First-principles data

At the r2SCAN meta-GGA level, an In atom (bonded to 5 O; 3.48 Å from the defect) at interstitial H (charge -1; as H on metal; nearest metals In at 1.8 Å, Ga at 2.7 Å, Zn at 2.8 Å, Ga at 3.1 Å and In at 3.3 Å) in amorphous InGaZnO4 of low density (4.75 g/cm³) (remark: such values missed their lab check, which had only other elements; a learned potential made the glass; usually not the lowest form at this charge) shows a quadrupole coupling constant C_Q of ¹¹⁵In of 252 MHz and an EFG asymmetry parameter η of 0.45.